- decomposition of the BN adsorbate to B and N adatoms on iridium (211): harmonic transition-state theory on rev-vdW-DF2 (remark: this method missed its lab check on barriers; the barrier may be too low, as DFT didn't follow the whole path) lg(k_fwd/s⁻¹) at 200 °C -0.6, lg(k_fwd/s⁻¹) at 300 °C 1.8, lg(k_fwd/s⁻¹) at 400 °C 3.4, log₁₀(k_−1/s⁻¹), reverse step, per site with θ = 1 for each reacting adsorbate, T = 300 °C 1.5
- SiH₂* → SiH* + H* on the Si-terminated CoSi₂(111) surface: harmonic transition-state theory on r2SCAN+rVV10//rev-vdW-DF2 (remark: the same calculation in rev-vdW-DF2 missed its lab check on barriers) lg(k_fwd/s⁻¹) at 200 °C 3.5, lg(k_fwd/s⁻¹) at 300 °C 5.2, lg(k_fwd/s⁻¹) at 400 °C 6.3, log₁₀(k_−1/s⁻¹), reverse step, per site with θ = 1 for each reacting adsorbate, T = 300 °C 0.8
- reaction RuCp(CO)2* → Ru(CO)2* + (Cp)* on Ru(10-15): harmonic transition-state theory on r2SCAN+rVV10//rev-vdW-DF2 (remark: the same calculation in rev-vdW-DF2 missed its lab check on barriers) lg(k_fwd/s⁻¹) at 200 °C 8.2, lg(k_fwd/s⁻¹) at 300 °C 8.9, lg(k_fwd/s⁻¹) at 400 °C 9.5, log₁₀(k_−1/s⁻¹), reverse step, per site with θ = 1 for each reacting adsorbate, T = 300 °C 6.3
- loss of one H from AlH₂(N(CH₃)₃)* to form AlH(N(CH₃)₃)* and H* on molybdenum (110): harmonic transition-state theory on RPBE//rev-vdW-DF2 (remark: no saddle, as the path falls straight to the products; further bonds break past the saddle) lg(k_fwd/s⁻¹) at 200 °C 12.3, lg(k_fwd/s⁻¹) at 300 °C 12.4, lg(k_fwd/s⁻¹) at 400 °C 12.4, log₁₀(k_−1/s⁻¹), reverse step, per site with θ = 1 for each reacting adsorbate, T = 300 °C 10.7
- reaction CH3C(CH2)CH2* → tmm* + H* on Si-terminated tetragonal MoSi2(112), tmm: trimethylenemethane: harmonic transition-state theory on optB88-vdW//rev-vdW-DF2 (remark: the same calculation in rev-vdW-DF2 missed its lab check on barriers) lg(k_fwd/s⁻¹) at 200 °C 5.2, lg(k_fwd/s⁻¹) at 300 °C 6.6, lg(k_fwd/s⁻¹) at 400 °C 7.5, log₁₀(k_−1/s⁻¹), reverse step, per site with θ = 1 for each reacting adsorbate, T = 300 °C 3.2
- surface reaction CH₃C* + O* ⟶ CH₂C* + OH* on the Rh(111) slab: harmonic transition-state theory on RPBE//rev-vdW-DF2 common logarithm of the rate constant of the forward reaction in s⁻¹ per site, at 200 °C and unit coverages -2.6, common logarithm of the rate constant of the forward reaction in s⁻¹ per site, at 300 °C and unit coverages 0.1, common logarithm of the rate constant of the forward reaction in s⁻¹ per site, at 400 °C and unit coverages 2.0, log₁₀(k_−1/s⁻¹), reverse step, per site with θ = 1 for each reacting adsorbate, T = 300 °C 6.3
- reaction Ti(N(CH3)2)3(NH2)(Cp)* + H* → Ti(N(CH3)2)2(NH2)(Cp)* + HN(CH3)2* on N/Ti-terminated TiN(100): harmonic transition-state theory on RPBE//rev-vdW-DF2 (remark: the saddle is only one stage's, and another may be higher; DFT didn't follow the whole path) common logarithm of the rate constant of the forward reaction in s⁻¹ per site, at 200 °C and unit coverages 5.0, common logarithm of the rate constant of the forward reaction in s⁻¹ per site, at 300 °C and unit coverages 6.4, common logarithm of the rate constant of the forward reaction in s⁻¹ per site, at 400 °C and unit coverages 7.4, log₁₀(k_−1/s⁻¹), reverse step, per site with θ = 1 for each reacting adsorbate, T = 300 °C -8.1
- cyclo[CH₂CH₂CH₂CH₂CH₂](ads) → cyclo[CH₂CH₂CH₂CH₂CH](ads) + H(ads) over Si-terminated TaSi₂ (10-12): harmonic transition-state theory on RPBE//rev-vdW-DF2 (remark: the barrier may be too low, as DFT didn't follow the whole path; the reactant is unbound in this method, so this means little) lg(k_fwd/s⁻¹) at 200 °C -3.3, lg(k_fwd/s⁻¹) at 300 °C -0.6, lg(k_fwd/s⁻¹) at 400 °C 1.2